Relaxed structures from a DFT study of SiFI2 adsorbed on Si-terminated C49-TiSi2(021) (axes a < c < b)

They can include metastable forms and reference structures, such as a clean host or a free molecule. Learned potentials proposed many of the starting structures, and made any amorphous part.

A slab (FI2Si61Ti30), relaxed in rev-vdW-DF2 with the first 50 atoms held:
94
Lattice="11.7086 0 0 -1.6479 11.592 0 0 0 25" pbc="T T F"
Si 1.822 2.099 6
Si 10.859 4.418 6
Si 8.188 6.736 6
Si 5.517 9.055 6
Si 2.845 11.373 6
Si 8.806 2.053 6.371
Si 6.135 4.371 6.371
Si 3.464 6.689 6.371
Si 0.793 9.008 6.371
Si 9.83 11.326 6.371
Ti 7.108 0.096 7.026
Ti 4.437 2.414 7.026
Ti 1.766 4.732 7.026
Ti -0.906 7.051 7.026
Ti 8.132 9.369 7.026
Ti 11.299 2.226 7.299
Ti 8.627 4.544 7.299
Ti 5.956 6.863 7.299
Ti 3.285 9.181 7.299
Ti 0.614 11.499 7.299
Si 9.6 0.269 7.954
Si 6.929 2.587 7.954
Si 4.258 4.906 7.954
Si 1.586 7.224 7.954
Si -1.085 9.543 7.954
Si 4.876 0.222 8.325
Si 2.205 2.541 8.325
Si -0.466 4.859 8.325
Si 8.571 7.177 8.325
Si 5.9 9.496 8.325
Si 0.732 0.844 9.162
Si 9.77 3.162 9.162
Si 7.098 5.481 9.162
Si 4.427 7.799 9.162
Si 1.756 10.117 9.162
Si 7.717 0.797 9.533
Si 5.045 3.115 9.533
Si 2.374 5.434 9.533
Si -0.297 7.752 9.533
Si 8.74 10.07 9.533
Ti 3.347 1.158 10.188
Ti 0.676 3.477 10.188
Ti 9.713 5.795 10.188
Ti 7.042 8.114 10.188
Ti 4.371 10.432 10.188
Ti 10.209 0.97 10.46
Ti 7.538 3.289 10.46
Ti 4.866 5.607 10.46
Ti 2.195 7.926 10.46
Ti -0.476 10.244 10.46
Si 5.84 1.349 11.149
Si 3.185 3.653 11.138
Si 0.493 5.98 11.126
Si 9.534 8.288 11.137
Si 6.882 10.604 11.125
Si 1.154 1.314 11.525
Si 10.204 3.617 11.483
Si 7.492 5.935 11.497
Si 4.809 8.289 11.484
Si 2.147 10.589 11.516
Si 8.707 1.941 12.316
Si 3.365 6.563 12.315
Si 0.686 8.896 12.318
Si 9.742 11.22 12.338
Si 6.092 4.331 12.539
Si 1.252 4.162 12.746
Si 4.99 11.092 12.749
Si 3.926 1.802 12.788
Si 10.308 6.466 12.798
Si 7.618 8.795 12.801
Ti 11.245 2.173 13.337
Ti 8.707 4.468 13.303
Ti 5.862 6.925 13.305
Ti 3.237 9.118 13.321
Ti 0.55 11.407 13.432
Ti 6.459 2.037 13.611
Ti 3.756 4.328 13.635
Ti 1.132 6.691 13.607
Ti 10.14 8.988 13.587
Ti 7.484 11.338 13.616
Si 4.877 0.07 14.319
Si 2.016 2.462 14.28
Si -0.498 4.759 14.333
Si 5.803 9.44 14.339
Si 8.498 7.089 14.399
Si 8.868 2.177 14.628
Si 3.562 6.755 14.624
Si 0.84 9.061 14.664
Si 9.895 11.391 14.663
Si 6.885 5.224 14.863
Si 1.429 11.454 15.845
I 5.218 3.293 15.918
F 2.761 1.025 16.944
I 2.028 9.63 17.521
